InGaSbBi (I2_12_12_1, No. 24) / HSE06 hybrid DFT (remark: doubtful: it includes the strain energy of another functional's geometry) / E_mix (ref. In2SbBi and Ga2SbBi, both I-42d): 15.32 meV atom⁻¹